## initially bare Rh(111), after adsorbing 16.1 S per nm², reaction S(g) → S(surface), 0.75 nm² cell
rev-vdW-DF2//r2SCAN+rVV10 results
remark: r2SCAN+rVV10 missed its lab check; a rebuilt layer, which a real surface needn't reach; r2SCAN+rVV10's magnetism here may be an artefact
integral reaction energy at this coverage, averaged from zero coverage: -4.43 eV